Calculated properties

AM05 gives As substituting for N (next to 4 Hf and 2 Ti) in HfTiN2 in P4/mmm (25% As) a density of states within about 0.4 eV of the Fermi level of 0.549 states/eV per atom. DFT (PBEsol) predicts that the WC-type tantalum(III) nitride(11-20) surface (5.9 Å film) has a calculated band gap of 0.00 eV. Experimentally, bulk TaN (ε, hexagonal B35) has a band gap of 0 eV (a metal, no gap). DFT (PBEsol) gives the rhombohedral PbSiSn2(11-20) surface in #160 (4.5 Å film) a work function of 4.30 eV. DFT (PBEsol) predicts that a sheet of NbSTe has a work function of 5.08 eV. DFT (PBE) predicts that the orthorhombic N3NbTiZr(010) surface in #44 (8.8 Å film) has a density of states within about 0.2 eV of the Fermi level of 0.489 states/eV per atom. DFT-LDA predicts that the orthorhombic CoGe2Ni(010) surface in #26 (6.0 Å film) has a surface energy of 2.35 J/m2. DFT-LDA predicts that the hexagonal AlInS3(10-10) surface in #194 (6.8 Å film) has a mean distance to the nearest neighbour of 2.361 Å, a distance between the film's outermost nuclei of 5.539 Å and a shortest distance between two atoms of 2.223 Å. DFT (r2SCAN) predicts that Si substituting for As in Ni2Zn2SbAs in P4mm (1 in 4) has a density of states within about 0.4 eV of the Fermi level of 0.378 states/eV per atom. DFT (r2SCAN) predicts that N_C in rhombohedral CSi3 in #166 (1 in 8) has a lattice constant a of 3.422 Å, a lattice constant c of 34.96 Å, a mean distance from the doped site to its 4 nearest neighbours of 2.049 Å and a change in volume per atom of 0.533 %. DFT (PBE) gives Mg substituting for Ag in Li2AgSn in F-43m (1 in 8) a density of states within about 0.4 eV of the Fermi level of 0.255 states/eV per atom. DFT (PBE) predicts that a (111) film of Co (about 8 Å thick, with Rh for the outermost Co) has a mean distance to the nearest neighbour of 2.495 Å, a height between the outermost atoms of 6.361 Å and a distance from a replaced site to the nearest atom of the rest of the film of 2.594 Å. DFT (PBEsol) gives rhombohedral Sb2SiZn in #160 a formation energy of 0.12 eV/atom.